Calculated properties

Compound, Case, Functional, Remark, Result
the reaction Ti(CH3CH(CH3)O)2* → Ti(CH3CH(CH2)O)(CH3CH(CH3)O)* + H* on Si/Ti-terminated C54-TiSi2(131) (axes a < b < c), -, r²SCAN+rVV10//rev-vdW-DF2, this method puts whole depositions too far uphill, ΔE of reaction with adsorbates at infinite separation 0.32 eV
decomposition of chemisorbed or physisorbed CH₃CH₂CCH to surface-bound CH₃CH₂CC and H on Co/Si-terminated CoSi₂(110), -, rev-vdW-DF2, not checked against measurements, ΔE of reaction with adsorbates at infinite separation 0.93 eV
CHCHCH* fragmentation step giving C₂H₂* + CH* on an Rh(100) slab, -, optB88-vdW//rev-vdW-DF2, not checked against measurements, ΔE of reaction with adsorbates at infinite separation -0.60 eV
CH₃NC(CH₃)N_ads → CH₃NC(CH₂)N_ads + H_ads on aluminum-terminated NiAl(100), -, r²SCAN+rVV10//rev-vdW-DF2, not checked against measurements, ΔE of reaction with adsorbates at infinite separation -0.60 eV
reaction SiBr* + H* → HBr* + Si* on Si-terminated ZrSi2(021) (axes c < a < b), -, rev-vdW-DF2, not checked against measurements, ΔE of reaction with adsorbates at infinite separation 1.56 eV
the reaction MoOCl3* → MoCl3* + O* on Si-terminated Mo5Si3(110), -, RPBE//rev-vdW-DF2, this method puts whole depositions too far uphill; a bond is so stretched that an adsorbate may be little more than its pieces, ΔE of reaction with adsorbates at infinite separation -1.12 eV
"surface reaction H₂(ads) → 2 H(ads) on H-precovered tetragonal WSi₂(112) (Si termination, 9.6 H/nm²)", 1.24 nm² cell, RPBE//rev-vdW-DF2, "not checked against measurements; the layer rearranges into a higher form than its reference, and a lower one may exist", ΔE of reaction with adsorbates at infinite separation 0.29 eV
reaction HfCp2* + H* → Hf(Cp)* + CpH* on Hf/N-terminated HfN(100), -, r²SCAN+rVV10//rev-vdW-DF2, this method puts whole depositions too far uphill, ΔE of reaction with adsorbates at infinite separation 0.76 eV
cleavage of CHNH* into HCN* and H* on the Al/Cu-terminated (101) surface of θ-phase CuAl₂, -, RPBE//rev-vdW-DF2, not checked against measurements, ΔE of reaction with adsorbates at infinite separation 0.34 eV
Ge(110) with one F on each top Ge atom, "etch step (*Ge)GeF3 + Br(g) → *Ge• + GeBrF3(g) (Br• breaking the last Ge-Ge back bond; once the site has reacted with 2 F2), 1.36 nm² cell", RPBE//r²SCAN+rVV10, not checked against measurements; other bonds change too; without the halogen atom's spin-orbit coupling, "energy change of reaction, separated reactants to products after desorption -3.00 eV; final-state energy before desorption, relative to the separated reactants -2.47 eV"
(110) facet of MgF₂, "ligand transfer F* + BCl3 → Cl* + BFCl2, which hands Cl to a top Mg atom (originally bonded to 5 F; already with 1 Cl in place of as many F), 1.58 nm² cell", ωB97M-V//r²SCAN+rVV10, not checked against measurements; a state may be metastable, "ΔE (separated reactants → separated products, most stable surface structure found) -0.39 eV"
the reaction Si3H8* → SiH3SiH2SiH2* + H* on Ni/Si-terminated NiSi(111) precovered with 6.9 Cl per nm², 1.16 nm² cell, optB88-vdW//rev-vdW-DF2, "not checked against measurements; an adsorbed state may be short-lived; the layer rearranges into a higher form than its reference, and a lower one may exist", ΔE of reaction with adsorbates at infinite separation -0.09 eV
CH₃CH₂OH* → CH₂CH₂OH* + H* on Cp-precovered Ru(0001) (1.9 Cp/nm²), 1.59 nm² cell, r²SCAN+rVV10//rev-vdW-DF2, not checked against measurements, ΔE of reaction with adsorbates at infinite separation -0.35 eV
"(001)-(2×1) surface of Si₀.₇₅Ge₀.₂₅ strained to silicon (−1.0%), hydrogen-terminated away from the reaction site", "reaction Cl* + H* → HCl(g) (recombinative desorption) at neighbouring atoms of two dimers in one row (Si-Cl and Ge-H), 2.36 nm² cell", r²SCAN+rVV10, not checked against measurements; one random arrangement of the alloy, "reaction energy to the separated products 2.91 eV; ΔE_rxn (adsorbed products, before desorption) 2.71 eV; desorption energy of the gaseous product 0.20 eV"
amorphous GeSe, "reaction Ge-Ge + CH3OH → Ge-OCH3 + H-Ge of one molecule with one Ge-Ge bond, at one 2.47 Å bond picked as typical, with the attacked Ge bonded to 2 Se and 2 Ge, and the leaving Ge to 2 Se and 2 Ge at angles of 91°, 102° and 151° to the bond", r²SCAN+rVV10, this method missed its lab check on reaction energies; a learned potential made the glass; other bonds change too, E(product) − E(empty glass) − E(free molecule) 1.59 eV
the reaction Hf(MeCp)(CH3)* → Hf(CH3)* + (MeCp)* on Si-terminated HfSi(210) (axes b < c < a), -, rev-vdW-DF2, this method puts whole depositions too far uphill, ΔE of reaction with adsorbates at infinite separation 1.41 eV